First-principles data

Formula & Symmetry & Method & Result \\
\hline
MgAg$_{3}$Ga$_{2}$ & Cmmm & r²SCAN & interband ε2 (0.5 eV) 61; interband ε2 (0.75 eV) 45; interband ε2 (1 eV) 34; interband ε2 (1.25 eV) 23; interband ε2 (1.5 eV) 25; interband ε2 (2 eV) 17 \\
Ba$_{2}$MgAg$_{3}$Zn$_{4}$ & P-4m2 & r²SCAN & unscreened plasma energy of free electrons 4.63 eV; least unscreened plasma energy over polarisations 3.73 eV; lowest plasmon 8.66 eV; plasmonic quality −ε1/ε2 at 633 nm 1.4; sunlight absorbed by an opaque piece 26 %; daylight through a 10 nm film 39 % \\
TaWCr$_{4}$ & F-43m & r²SCAN & volume 13.3 Å³ per atom \\
LaPdPt$_{2}$Ga$_{2}$ & P-3m1 & r²SCAN & colour CIELAB (L*) 80; colour CIELAB (a*) 1; colour CIELAB (b*) 5; colour CIELAB (C*) 6 \\
KScSiS$_{4}$ & P2$_{1}$ & r2SCAN shifted to the HSE06 gap & refractive index at long wavelengths 2.21; electronic permittivity 4.87; refractive index at 589 nm 2.31; birefringence at long wavelengths 0.126; birefringence at 589 nm 0.156; Abbe number 16 \\
AgFeF4 & Cmcm & r2SCAN+U shifted to the HSE06 gap & onset of direct absorption at 1 per μm 3.49 eV; calculated onset above band gap 0.14 eV; onset of direct absorption at 10 per μm 3.59 eV; direct absorption at 589 nm 0.00 per μm; efficiency of an ideal solar cell 0.5 μm thick by direct absorption 1.3 % \\
CrP$_{5}$O$_{15}$ & Pc & HSE & calculated band gap 1.62 eV \\
La$_{6}$Bi$_{5}$Te & C2/m & r2SCAN+rVV10 & elastic constant (C44) 47.1 GPa; elastic constant (C55) 46.8 GPa; elastic constant (C66) 32.9 GPa; elastic constant (C15) -19.5 GPa; elastic constant (C25) 19.7 GPa; elastic constant (C35) 0.1 GPa \\